First-principles data

| formula | symmetry | system | method | remark | result | measured |
|---|---|---|---|---|---|---|
| Y2Sc2GaN5 | R-3m | neutral Sc interstitial, 30-atom cell, from the pure elements | DFT (r2SCAN) | doubtful: the cell, or its vacuum, may be too small for this result | formation enthalpy 1.4 eV | - |
| Mo$_3$Pd$_2$N | #213 | - | hybrid DFT (HSE06) | - | ΔE$_f$ -0.2 eV atom⁻¹ | - |
| Zr3S5Te | P31m | sheet, 3 layers | MGGAC | - | electron affinity 5.3 eV | - |
| RuSn5Pb3 | P-62m | - | MACE-MPA-0 (machine-learned potential) | - | shear modulus (VRH average) 13.53 GPa; E$_{Hill}$ 37.50 GPa; elastic stiffness coefficient c$_{11}$ 67.98 GPa; elastic stiffness coefficient c$_{12}$ 48.99 GPa; elastic stiffness coefficient c$_{13}$ 47.11 GPa; elastic stiffness coefficient c$_{33}$ 69.50 GPa | - |
| pyrite-type lead dioxide | #205 | Pt replacing Pb (Pt$_{\mathrm{Pb}}$), 1-in-8 replacement | r²SCAN+rVV10 | - | theoretical energy of the lowest unoccupied state relative to the highest occupied state 0.000 eV | - |
| ScPdNiSi$_3$ | #12 | Pt replacing Pd (Pt$_{\mathrm{Pd}}$), 1-in-8 replacement | MACE-MPA-0 (machine-learned potential) | - | substitution energy E$_{sub}$ -0.4 eV | - |
| ScPtGa | #187 | Mg replacing Sc (Mg$_{\mathrm{Sc}}$), 1-in-12 replacement | r²SCAN+SOC | - | density of states within about 0.4 eV of the Fermi energy 0.531 states/eV per atom | - |
| YCuP | #187 | (11-20) slab, 9.7 Å thick film | HISS | - | electron work function 3.6 eV | - |
| cadmium metastannate | #167 | - | DD-r²SCANH | - | theoretical energy band gap 3.2 eV | CdSnO3 (perovskite): band gap = 3.0 eV |
| niobium | #229 | Zn substitutional (Zn$_{\mathrm{Nb}}$), 1-in-32 replacement | DFT (PBEsol) | - | density of states within about 0.4 eV of the Fermi energy 1.304 states/eV per atom | - |
| chromium nitride | #87 | (100) slab, 11.2 Å thick film | DFT (PBEsol) | - | magnetization M 0.1 Bohr magnetons per atom | - |
| Fr2RbSb | P63/mmc | - | hybrid DFT (HSE06) | - | ΔE$_f$ -0.4 eV atom⁻¹ | - |